Cu2SnTe3 (Imm2) by r2SCAN+rVV10 (remark: only rough, in a semimetal) => ratio of the second-largest to the largest principal plasma energy 0.79
Sc2BiSe (P-6m2) by r2SCAN+rVV10 => ratio of the second-largest to the largest principal plasma energy 1, solar absorptivity of a planar surface 61 %, T_vis (daylight, 10 nm thick film) 44 %, plasmonic quality factor −ε_1/ε_2 at 633 nm 0.00, reflectance at 633 nm 36 %, reflectivity difference ΔR between polarisations at λ = 633 nm 1 points
La3Mg4Si4 (Immm) by DFT-r2SCAN => ratio of the second-largest to the largest principal plasma energy 0.95, solar absorptivity of a planar surface 52 %, T_vis (daylight, 10 nm thick film) 26 %, plasmonic quality factor −ε_1/ε_2 at 633 nm 0.00, reflectance at 633 nm 43 %, reflectivity difference ΔR between polarisations at λ = 633 nm 5 points
Cu4Al (P213) by DFT-r2SCAN => ratio of the second-largest to the largest principal plasma energy 1, solar absorptivity of a planar surface 31 %, T_vis (daylight, 200 nm thick film) 0.00 %, plasmonic quality factor −ε_1/ε_2 at 555 nm 0.58, reflectance at 555 nm 64 %, reflectivity difference ΔR between polarisations at λ = 555 nm 0 points